Calculated properties

Calculations on Ge2BiSbTe5 (space group Cm) with LDA (remark: doubtful: it includes the strain energy of another functional's geometry) yield an enthalpy of formation of -0.04 eV/atom.
Calculations on MgRuGa (space group I4mm) with rMGGAC yield an electronic DOS in a window of about ±0.2 eV centered on the Fermi energy of 0.402 states/eV per atom and an average Fermi velocity of 4.911 10⁵ m/s.
With PBEsol, we obtain for Ba2SeS2 (space group C2/m) a lowest ω_opt(Γ) (< 0 if imaginary) of 65.88 cm^-1, a mean electronic dielectric constant ε_∞ of 6.348 and a directionally averaged long-wavelength refractive index of 2.520.
With PBEsol, we obtain for TiIrRhPb (space group I-4m2) a stiffness matrix element C13 of 157.8 GPa, a stiffness matrix element C33 of 335.8 GPa, a stiffness matrix element C44 of 72.21 GPa, a Voigt-Reuss-Hill Poisson ratio ν_VRH of 0.340, an aggregate compressional wave velocity V_P of 4.613 km/s and a transverse sound velocity v_t of the polycrystalline aggregate of 2.273 km/s.
With r2SCAN, we obtain for Li2Ag2TiS4 (space group C222) a volume per atom of 24.5 Å³/atom.
Calculations on Ca2CO4 (space group Pnma) (using the Ca2SiO4 cell parameters) with optB88-vdW yield a theoretical E_g of 3.20 eV.
With rVV10, we obtain for NbSe2 (space group P63/mmc) (remark: without LO-TO splitting) a maximum zone-center phonon frequency (no LO-TO splitting) of 291 cm^-1.
With PET-OMat-S (machine-learned potential), we obtain for ErPtP (space group F-43m) a volume per atom of 20.5 Å³/atom.
Calculations on Ba2ZrPtO6 (space group Fm-3m) with LDA (remark: without LO-TO splitting) yield a maximum zone-center phonon frequency (no LO-TO splitting) of 798 cm^-1.
With HSE06, we obtain for Al2AsSb (space group R3m) (-1% [11-20] uniaxial strain) a theoretical E_g of 1.11 eV.
With HSE06+D3, we obtain for InSCl (space group P21/m) a theoretical density of 3.583 g/cm3, a nearest-neighbor distance averaged over all atoms of 2.372 Å, a length of lattice vector a of 5.472 Å, a lattice parameter b of 3.977 Å, a c lattice constant of 7.782 Å and a β angle of the conventional unit cell of 93.58 degrees.
Calculations on In3AlSb2As2 (space group R3m) with HSE06 yield an electronic DOS in a window of about ±0.2 eV centered on the Fermi energy of 0.020 states/eV per atom.
With HSE06, we obtain for Zn2Cd2SeTe3 (space group Amm2) a theoretical minimum direct energy gap of 1.377 eV.
With PBEsol, we obtain for K4Pb2BiSb3 (space group Cm) an enthalpy of formation of -0.19 eV/atom.
Calculations on Fr2AuCl5 (space group P4/mmm) with PBEsol yield a theoretical density of 5.049 g/cm3, a nearest-neighbor distance averaged over all atoms of 2.719 Å, a length of lattice vector a of 7.130 Å, a c lattice constant of 5.307 Å and a mean Au-site bond distance (CN = 6) of 2.480 Å.
With PBEsol on HSE06 bands + spin-orbit coupling, we obtain for CdAlSbSe (space group R3m) a directionally averaged electron mobility at 300 K of 1122 cm²/Vs, an ab-plane electron mobility μ_e at T = 300 K of 1017 cm²/Vs, an electron mobility along the c axis at 300 K of 1330 cm²/Vs, a hole mobility μ_h at 300 K (averaged over directions) of 269.8 cm²/Vs, a hole mobility in the ab plane at 300 K of 373.7 cm²/Vs and a μ_h,c (300 K) of 61.80 cm²/Vs.
With r2SCAN, we obtain for Sr4SbTe2Cl (space group I4/mmm) ((100) plane strained biaxially by +1.2%) a volume per atom of 37.2 Å³/atom.
With r²SCAN+D3(BJ)-ATM, we obtain for TiRu5Si4 (space group P4/mmm) a theoretical E_g of 0.00 eV.
With optB88-vdW, we obtain for AcLu3O6 (space group Cm) a theoretical E_g of 3.38 eV.
Calculations on GeSe2 (space group I-42d) ((110) plane strained biaxially by +3%) with rVV10 (remark: doubtful: it relaxed to a cell whose proportions differ from the given one's by over 8%) yield an energy relative to the unstrained structure of 6.828 meV/atom and a half-trace of the in-plane stress tensor (compression negative) of 1.306 GPa.
With r2SCAN, we obtain for VGa3 (space group I4/mmm) an enthalpy of formation of -0.19 eV/atom.
Calculations on BiSb3S6 (space group Cm) with LDA yield a volume per atom of 24.0 Å³/atom.
Calculations on AlPS2TeSe (space group P1) with HSE06 yield a theoretical E_g of 1.98 eV.
With SevenNet-0+D3(BJ) (machine-learned potential), we obtain for BeHg3S2Se2 (space group Fmm2) a lowest ω_opt(Γ) (< 0 if imaginary) of 22.73 cm^-1.